Formula, Case, Functional, Remark, "Intrinsic activation energy of the surface step, from the adsorbed reactant [eV]"
"O-transfer step from adsorbed CH2C(O)CHC(O)O to the Rh(100) surface, CH2C(O)CHC(O)O* → CH2C(O)CHCO* + O*", -, optB88-vdW//rev-vdW-DF2, the same calculation in rev-vdW-DF2 missed its lab check, 1.19
Si2H6* dissociation to 2 SiH3* on Ru(0001) pre-covered with 5.9 Cl atoms/nm², 1.02 nm² cell, RPBE//rev-vdW-DF2, "an adsorbate has partly split; it may split as it lands; the barrier may be too low, as DFT didn't follow the whole path", 0.51
"H loss from cyclo[CCHCH(O)CHCH]* to the surface, giving cyclo[CCCHCH(O)CH]* + H*, on Ir(100)", -, RPBE//rev-vdW-DF2, -, 0.52